[r2SCAN] Li5CuSe3 [Imm2, orthorhombic]: high-frequency dielectric constant ε∞ (r2SCAN) = 4.84
[r2SCAN] LuRhSe3 [Pnma]: E_f = -1.21 eV per atom
[r2SCAN+rVV10] MnU2N2 [I4/mmm, tetragonal]: maximum local moment m_max = 4.19 Bohr magnetons, magnetization = 0.07 T, abs((N_↑ − N_↓)/(N_↑ + N_↓)) at EF = 27 %, energy gain of the FM state over the most stable alternative spin configuration = -142 meV per magnetic atom
[r2SCAN+rVV10] NaMg2PBr2 [R-3m, rhombohedral]: ρ_calc = 2.89 g/cc, ΔE vs. competing phases = 37 meV atom⁻¹, cohesive energy = 3.21 eV per atom